Computed values

formula  symmetry  case  functional  remark  result
YNiC2  Amm2  (111) surface  the study of a molecule's splitting in DFT (r²SCAN, on a path from the gas that only a learned potential relaxed)  on the YNi side of (111)  kinetic barrier to dissociative adsorption of H2 gas with the r2SCAN meta-GGA 0 eV
orthorhombic Ba3AuIn  Fmmm, orthorhombic  -  r2SCAN  -  ΔH_f -0.57 eV atom⁻¹
Co2Si-type Sr2Ge (001)  -  -  RPBE  -  energy of hydrogen adsorption with the revised Perdew–Burke–Ernzerhof (RPBE) functional 0.02 eV
monoclinic GeI2Cl  C2/m, monoclinic  -  G₀W₀@r²SCAN (with r²SCAN's spin-orbit coupling added)  -  calculated smallest direct gap from G0W0 with spin-orbit coupling 3.96 eV; calculated direct QP gap minus fundamental QP gap (G_0W_0, SOC included) 0.08 eV
Hf3Zr2N4  C2/m  dilute Sr solute  r2SCAN  -  solution enthalpy ΔH_sol of strontium 2.44 eV; Sr solution enthalpy at saturation 2.44 eV; ΔV_rel(Sr) 7.8 Å^3
In3Te2Se  I4/mmm  -  r²SCAN+rVV10  -  bulk modulus K 51 GPa
monoclinic Al4TiO8  C2/m, monoclinic  -  derived from HSE06, and from the study of self-trapping (r²SCAN, with the carrier's self-interaction removed), with any spin-orbit correction  -  calculated energy gap, corrected for any spin-orbit coupling, minus the depth of the self-trapped electron state below the CBM 2.75 eV
tetragonal MgBeSe2 (110)  I-42d, tetragonal  -  r²SCAN+rVV10  -  surface energy 0.63 J m-2
Sm3SbO3  C2/m  -  r2SCAN  -  ΔH_f -3.05 eV atom⁻¹
trigonal LaMg3Al8  P3m1, trigonal  -  r2SCAN  -  average volume per atom 19.4 Å³ per atom
tetragonal NbPt3  I4/mmm, tetragonal  -  r2SCAN  -  modulus of rigidity (G) 112 GPa; E-modulus 296 GPa
Ni4B3  Pnma  interstitial Ga  r2SCAN  with one B atom pushed out of its site, with the framework broken  interstitial gallium binding energy -2.31 eV
orthorhombic HfTa3C4  Cmmm, orthorhombic  -  r2SCAN  -  ΔH_f -0.81 eV atom⁻¹
NaZr4Se8  R-3m  (0001) surface  r2SCAN  -  E_ads(N) from r2SCAN 0.31 eV
Ba5YO6  C2/m  (10-1) surface  r2SCAN  -  surface energy 0.41 J m-2
tetragonal BaTe2  I4/mcm, tetragonal  -  a search for surface states (r²SCAN+rVV10)  may differ on a face or cut of like energy  calculated energy depth to which empty surface states extend into the bandgap 0.02 eV; calculated in-gap extent of occupied surface states above the bulk VBM 0.00 eV; calculated energy range of the band gap covered by surface states 0.02 eV
Ga2VO4  Imma  -  HSE06  -  ΔH_f -2.12 eV atom⁻¹
trigonal Li2Ni3Zn4 (11-20)  P-3m1, trigonal  no spin  r2SCAN  -  WF 4.12 eV
CdZn3Se4  P-43m  interstitial Co  r2SCAN  may include the filling of a band  interstitial cobalt binding energy -3.16 eV
cubic Sc2OsAu (111)  Fm-3m, cubic  -  r²SCAN+rVV10  -  surface energy 1.88 J m-2
Cu2Al2Te3Se  C2  -  r²SCAN+rVV10  -  average volume per atom 25.6 Å³ per atom
orthorhombic Sr2CeO4  Pbam, orthorhombic  -  HSE06  -  calculated smallest direct band-gap energy E_g,dir 4.27 eV; calculated fundamental gap including spin–orbit effects 4.04 eV
IrBe  Pm-3m  -  r2SCAN  -  mass per unit volume 15.48 g cm⁻³; signed distance to the hull of all other phases (positive above) -121 meV per atom; E_coh 6.04 eV atom⁻¹; electronic DOS g(E_F) 0.57 per eV per atom
trigonal Ta2NbS6  P-31m, trigonal  -  r²SCAN+D4  -  bulk modulus K 44 GPa